Calculated properties

gas-phase reaction Sn(OiPr)4 + H2O → Sn(OH)(OiPr)3 + iPrOH by ωB97M(2)//PBE0-D3(BJ) (remark: not checked against measurements) → ΔrH(298 K) 8.4 kJ mol⁻¹
gas-phase reaction TaCl4 → TaCl3 + Cl by CCSD(T)//PBE0-D3(BJ) (remark: a ground state's spin is unsure) → heat of reaction, ΔH, at 298 K 409.5 kJ mol⁻¹
the gas-phase protolysis WH2Cp2 + HCOOH → WH2(HCOO)Cp + CpH by ωB97M-V//ωB97X-D3(BJ) (remark: this method missed its lab check on transition metals' reaction enthalpies) → reaction enthalpy ΔH$_r$ (298 K) 139.4 kJ mol⁻¹, ΔG$_{rxn}$ (100 °C, 1 bar) 127.7 kJ mol⁻¹, ΔG$_{rxn}$ (200 °C, 1 bar) 124.6 kJ mol⁻¹, ΔG$_{rxn}$ (300 °C, 1 bar) 121.5 kJ mol⁻¹, ΔG$_{rxn}$ (400 °C, 1 bar) 118.4 kJ mol⁻¹
gas-phase reaction NbBr5 + NH3 → NbBr4(NH2) + HBr by PBE0-D3(BJ) (remark: not checked against measurements) → ΔrH(298 K) 29.6 kJ mol⁻¹, reaction entropy ΔS$_r$ (298 K, 1 bar) 4 J/(mol K)
gas-phase reaction Ru(dmbd)(CO)3 → Ru(CO)3 + dmbd, dmbd: 2,3-dimethylbutadiene by r2SCAN-D4//PBE0-D3(BJ) (remark: not checked against measurements) → heat of reaction, ΔH, at 298 K 276.2 kJ mol⁻¹
gas-phase ligand exchange Ni(EtCp)2 + AlH3 → NiH(EtCp) + AlH2(EtCp) by ωB97M-V//ωB97X-D3(BJ) (remark: not checked against measurements) → reaction enthalpy ΔH$_r$ (298 K) 78.8 kJ mol⁻¹, ΔG$_{rxn}$ (100 °C, 1 bar) 60.2 kJ mol⁻¹, ΔG$_{rxn}$ (200 °C, 1 bar) 54.4 kJ mol⁻¹, ΔG$_{rxn}$ (300 °C, 1 bar) 48.6 kJ mol⁻¹, ΔG$_{rxn}$ (400 °C, 1 bar) 42.6 kJ mol⁻¹
the gas-phase reaction Cu(hfac)(vtms) + H2O → Cu(OH)(vtms) + Hhfac, hfac: hexafluoroacetylacetonato, vtms: vinyltrimethylsilane by PBE0-D3(BJ) (remark: not checked against measurements) → ΔrH(298 K) 126.1 kJ mol⁻¹, reaction entropy ΔS$_r$ (298 K, 1 bar) 49 J/(mol K)
gas-phase reaction Si(NMe2)(OMe)3 → SiH(OMe)3 + MeN=CH2 by ωB97M(2)//PBE0-D3(BJ) (remark: not checked against measurements) → ΔrH(298 K) 167.1 kJ mol⁻¹
the gas-phase reaction SiMe3(vinyl) → SiHMe3 + C2H2 by ωB97M-V//PBE0-D3(BJ) (remark: not checked against measurements) → ΔrH(298 K) 181.7 kJ mol⁻¹, free energy change ΔG for the reaction at 298 K, 1 bar 141 kJ mol⁻¹, free energy change ΔG for the reaction at 500 K, 1 bar 112 kJ mol⁻¹, free energy change ΔG for the reaction at 700 K, 1 bar 83 kJ mol⁻¹
gas-phase reaction Ta(NEtMe)5 + NH3 → Ta(NH2)(NEtMe)4 + HNEtMe by r2SCAN-D4//PBE0-D3(BJ) (remark: not checked against measurements) → ΔrH(298 K) -8.0 kJ mol⁻¹
the gas-phase reaction SeH(nPr) → SeH2 + propene by r2SCAN-D4//PBE0-D3(BJ) (remark: not checked against measurements) → ΔrH(298 K) 77.8 kJ mol⁻¹
gas-phase reaction cyclo[C(CH3)(SiH3)CHCHCHCH] → cyclo[C(SiH3)CHCHCHCH] + CH3 by CCSD(T)//PBE0-D3(BJ) (remark: not checked against measurements) → heat of reaction, ΔH, at 298 K 300.2 kJ mol⁻¹
the gas-phase reaction CoCp(CO)2 + HF → CoF(CO)2 + CpH by CCSD(T)//PBE0-D3(BJ) (remark: not checked against measurements; a ground state's spin is unsure; a large T1 diagnostic) → ΔrH(298 K) 183.5 kJ mol⁻¹
gas-phase reaction AsH2(OEt) → AsH2(OH) + C2H4 by ωB97M(2)//PBE0-D3(BJ) (remark: not checked against measurements) → ΔrH(298 K) 70.8 kJ mol⁻¹
gas-phase reaction ZnH(nPr) → Zn + C3H8 by ωB97M-V//PBE0-D3(BJ) (remark: not checked against measurements) → ΔrH(298 K) -44.7 kJ mol⁻¹, free energy change ΔG for the reaction at 298 K, 1 bar -74 kJ mol⁻¹, free energy change ΔG for the reaction at 500 K, 1 bar -94 kJ mol⁻¹, free energy change ΔG for the reaction at 700 K, 1 bar -113 kJ mol⁻¹
exchange reaction Ga(C₂H₅)₃(g) + AlCl₃(g) → Ga(C₂H₅)₂Cl(g) + Al(C₂H₅)Cl₂(g) by PBE0-D3(BJ)//ωB97X-D3(BJ) (remark: not checked against measurements) → reaction enthalpy ΔH$_r$ (298 K) -17.7 kJ mol⁻¹
gas-phase reaction Se(NEt2)2 + H2O → Se(NEt2)(OH) + HNEt2 by ωB97M-V//PBE0-D3(BJ) (remark: not checked against measurements) → ΔrH(298 K) 19.6 kJ mol⁻¹, free energy change ΔG for the reaction at 298 K, 1 bar 7 kJ mol⁻¹, free energy change ΔG for the reaction at 500 K, 1 bar -2 kJ mol⁻¹, free energy change ΔG for the reaction at 700 K, 1 bar -11 kJ mol⁻¹
the gas-phase reaction TeHPh → Te + C6H6 by ωB97M(2)//PBE0-D3(BJ) (remark: not checked against measurements; spin-orbit coupling is treated only roughly) → ΔrH(298 K) 73.6 kJ mol⁻¹
gas-phase reaction P(OiPr)3 + H2O → P(OH)(OiPr)2 + iPrOH by ωB97M(2)//PBE0-D3(BJ) (remark: not checked against measurements) → ΔrH(298 K) 12.8 kJ mol⁻¹
gas-phase reaction AlH3(NEtMe2) → AlH(NEtMe2) + H2 by r2SCAN-D4//PBE0-D3(BJ) (remark: not checked against measurements) → ΔrH(298 K) 194.2 kJ mol⁻¹
the gas-phase reaction Al(EtCp)(CH3)2 → Al(EtCp) + C2H6 by ωB97M-V//PBE0-D3(BJ) in PySCF (remark: not checked against measurements) → heat of reaction, ΔH, at 298 K 51.7 kJ mol⁻¹
gas-phase reaction Al(CH2CHCH2)(N(CH3)2)2 → Al(N(CH3)2)2 + CH2CHCH2 by r2SCAN+rVV10//PBE0-D3(BJ) (remark: not checked against measurements) → heat of reaction, ΔH, at 298 K 250.2 kJ mol⁻¹
gas-phase reaction RuF5 → RuF4 + F by rev-vdW-DF2//PBE0-D3(BJ) (remark: not checked against measurements) → heat of reaction, ΔH, at 298 K 335.3 kJ mol⁻¹
gas-phase reaction Ge(NHtBu)4 → Ge(NH2)(NHtBu)3 + Me2C=CH2 by ωB97M(2)//PBE0-D3(BJ) (remark: not checked against measurements) → ΔrH(298 K) 60.4 kJ mol⁻¹